DFT results

With r²SCAN, we obtain for a neutral Cr vacancy (site 1 of 3) in V4Cr3Ga [P4/mmm] (32-atom cell) a mean outward relaxation of the nearest neighbours around the defect of -0.044 Å and a greatest distance moved by any host atom of 0.047 Å.
With PBEsol, we obtain for the IrRhW$_2$(100) surface [I4/mmm] (9.7 Å film) a calculated E$_g$ of 0.00 eV.
Calculations on the O$_\text{F}$ defect in F$_4$K$_2$Pd [P4/mmm] (1 in 16) with DD-r²SCANH yield a calculated widest DOS gap near the Fermi level E$_F$ of 6.550 eV, a calculated energy gap between occupied and unoccupied states of 6.550 eV, a M$_{tot}$ per cell of 1 Bohr magnetons and a maximum local spin moment of 0.757 Bohr magnetons.
With PET-OMat-S (machine-learned potential), we obtain for Au3Ag4 [C2/m] (remark: without LO-TO splitting) an ω$_{max}$(Γ) of 158 cm⁻¹.
Calculations on the Ti$_\text{Al}$ defect (site 1 of 2) in Al$_2$As$_3$In [Cc] (1 in 12) with r²SCAN0 yield a calculated energy gap between occupied and unoccupied states of 2.854 eV, a M$_{tot}$ per cell of 1 Bohr magnetons and a maximum local spin moment of 0.901 Bohr magnetons.
Calculations on Li$_2$Na$_2$NpO$_5$ [Cm] with HSE06 yield a magnetization M of 0.10 μ_B/atom.
With PET-OMAD-S (machine-learned potential), we obtain for MgSe$_4$W [P2/c] a mean atomic volume of 23.1 A^3/atom.
With r²SCAN+SOC, we obtain for the MoW$_6$(001) surface [I4/mmm] (11.0 Å film) a DOS near E$_F$ (about ±0.2 eV) of 0.737 states/eV per atom.
Calculations on the neutral Tl$_\text{V}$ defect in F$_6$Tl$_2$V [Fm$\bar{3}$m] (36-atom cell, from the pure elements) with PBEsol yield a formation enthalpy of 5.32 eV.
Calculations on the Sn$_\text{Ga}$ defect (site 3 of 3) in Ba$_2$Ga$_4$PdPt$_3$ [C222] (1 in 12) with optB88-vdW yield a DOS near E$_F$ (about ±0.4 eV) of 0.544 states/eV per atom.
With HSE06, we obtain for the Al$_4$As$_2$GaP$_3$(010) surface [Cm] (7.8 Å film) a calculated E$_g$ of 2.01 eV.
With PBEsol, we obtain for the neutral V$_\text{Mg}$ defect (site 3 of 4) in ordered Mg$_{0.875}$Zn$_{0.125}$O [Pmmm] (32-atom cell) a M$_{tot}$ per cell of 2.003 Bohr magnetons and a maximum local spin moment of 0.245 Bohr magnetons.
With PBEsol, we obtain for the Cu$_\text{Au}$ defect in As$_2$AuGe [I$\bar{4}$2d] (1 in 8) a substitution energy E$_{sub}$ of -0.07 eV.
With PBEsol, we obtain for CoAlGe [P4/nmm] a mean atomic volume of 14.5 A^3/atom.
Calculations on the neutral V$_\text{Se}$ defect (next to 3 Cd and 1 Pb) in Cd$_3$PbSSe$_3$ [Pmm2] (32-atom cell) with r²SCAN+rVV10 yield a calculated widest DOS gap near the Fermi level E$_F$ of 1.328 eV and a calculated energy gap between occupied and unoccupied states of 1.328 eV.
With PBEsol, we obtain for the neutral O$_\text{i}$ defect in PtZn$_3$ [Pm$\bar{3}$m] (32-atom cell) (remark: doubtful) a DOS near E$_F$ (about ±0.4 eV) of 0.251 states/eV per atom.
With r²SCAN, we obtain for the (0001) surface of Rh4NiSi2 [R-3m] (13.1 Å film) a DOS near E$_F$ (about ±0.2 eV) of 0.726 states/eV per atom, a spin polarization near E$_F$ of -45.30 % and a maximum local spin moment of 0.857 Bohr magnetons.
Calculations on the BaLa$_5$Sb$_6$(010) surface [C2/m] (20.8 Å film) with BEEF-vdW yield a calculated E$_g$ of 0.00 eV.
Calculations on Cu$_4$In$_2$SbSn [Pm] with GAM yield a mean atomic volume of 18.9 A^3/atom.
With r²SCAN+rVV10, we obtain for the Ge$_\text{Sb}$ defect in F$_2$FeO$_2$Sb [C2/c] (1 in 6) (remark: doubtful: it includes the strain energy of another functional's geometry) a substitution energy E$_{sub}$ of 1.12 eV.
With SevenNet-l3i5 (machine-learned potential), we obtain for Al$_2$Cu$_2$Zn [Pmmn] an E$_{form}$ of -0.17 eV per atom.
With r²SCAN+SOC, we obtain for AgGa$_6$ [P4/mmm] a DOS near E$_F$ (about ±0.4 eV) of 0.343 states/eV per atom.
Calculations on the O$_\text{P}$ defect in PPb$_3$Zr$_5$ [P6$_3$/mcm] (1 in 4) with PBEsol yield a substitution energy E$_{sub}$ of -1.35 eV.
With r²SCAN+D4, we obtain for the AlCu$_2$InTe$_4$(100) surface [I$\bar{4}$] (12.2 Å film) an ionization potential (IP) of 4.86 eV.